Computed values

We ran r²SCAN+rVV10 on CF precursor or gas species adsorbed on hydroxylated anatase TiO2(001), terminal OH site density 4.7/nm² (coverage 0.78 per nm², intact) (remark: a self-trapped state could be lower; the gap nearly closes, so it's sensitive to the cell and method; the real surface's reconstruction is left out; at best metastable, as a reacted form is lower in r2SCAN+rVV10; a bond of the surface opens) and found that its shortest C_ads–Ti_surf bond distance is 2.23 Å, its shortest C_ads–O_surf bond distance is 1.22 Å and its largest Δd(C-F) on adsorption is 0.077 Å.